* second intermediate in the aqueous cleavage of the Si-N bond of SiF2-NH in the ring SiF2NH(SiH2NH) (a cluster model of silicon nitride) by water, 3 further explicit waters, in pure water, associative path; at this point: adduct: B3LYP-D4/C-PCM Si(central)–N(leaving) bond length 2.214 angstrom, silicon–oxygen distance in the new bond 1.645 angstrom, angle subtended at the central atom by the added group and the leaving group 91 degrees